First-principles data

LiGdHg7Zn7Se8S8 (Cm) by r2SCAN+rVV10 -> formation energy -0.67 eV atom⁻¹
RbTaMoSeS3 (Pmm2) by r2SCAN+rVV10 -> formation energy -1.21 eV atom⁻¹
hexagonal AlSe (aluminum monoselenide) (P6_3/mmc) by HSE06+D3 -> formation energy -0.78 eV atom⁻¹
orthorhombic potassium copper vanadium telluride K2CuVTe4 (Fddd) by r2SCAN+rVV10 -> formation energy -0.69 eV atom⁻¹
Ti3WSiB7 (Cmcm) by GGA-PBEsol -> formation energy -0.91 eV atom⁻¹
orthorhombic potassium nickel arsenide K2NiAs2 (Cmcm) by r²SCAN -> formation energy -0.35 eV atom⁻¹
tetragonal cesium praseodymium bromide CsPrBr4 (P4/nbm) by r2SCAN+rVV10 -> formation energy -2.08 eV atom⁻¹
tetragonal MgAs2O6 (P4_2/mnm) by r²SCAN -> formation energy -1.66 eV atom⁻¹
tetragonal In2PbSrGe8N14 (P-4) by r²SCAN -> formation energy -0.17 eV atom⁻¹
orthorhombic tantalum nickel arsenide TaNiAs (Pnma) by r²SCAN -> formation energy -0.45 eV atom⁻¹
Ca3GeS4 (Fmm2) by r²SCAN -> formation energy -1.89 eV atom⁻¹
YFeGe2 (P21/m) by r²SCAN -> formation energy -0.47 eV atom⁻¹